Computed values

RPBE on r2SCAN geometries run on TaN (space group P-62m), interstitial Ge (remark: not checked against measurements; may not be converged with the cell's size; it pushes an atom of N off its site) finished: solution energy (against bulk Ge) = 7.28 eV
PBEsol on r2SCAN geometries run on Ti2AlC (space group P63/mmc), interstitial Rh (remark: not checked against measurements) finished: solution energy (against bulk Rh) = -0.10 eV